r2SCAN+rVV10 predicts that AgLaO$_{3}$ (space group Pm$\bar{3}$m) has a volume of 13.3 A^3/atom.
PBEsol gives Sr2HgGe (space group Fm-3m) a calculated bandgap energy of 0.00 eV.
PET-MAD-S 1.6 (machine-learned potential) predicts that Ge$_{2}$Si$_{4}$Ti$_{2}$W (space group C2/m) has a volume of 14.4 A^3/atom.
SG4 predicts that Pt$_{3}$SnTe$_{8}$ (space group P$\bar{3}$m1) (under biaxial strain of +1% in the (0001) plane) has a calculated bandgap energy of 0.00 eV.
mBJ predicts that AgInSTe (space group I2$_{1}$2$_{1}$2$_{1}$) (under uniaxial strain of -1% in the [100] direction) has a calculated bandgap energy of 1.20 eV.
LDA predicts that ZrCo5 (space group F-43m) (-3.6% uniaxial strain along [111], other dimensions held) has a strain energy E$_{s}$ of 17.95 meV atom⁻¹ and a uniaxial normal stress (compression negative) of -14.75 GPa.
HSE06+D3 predicts that AsS$_{2}$Sb$_{2}$ (space group C2/m) has a calculated bandgap energy of 0.61 eV.
B3LYP gives Ge$_{2}$I$_{6}$Sr (space group C2/m) (under biaxial strain of -2% in the (001) plane) a calculated lowest direct band-gap energy E$_{dir}$ of 3.562 eV.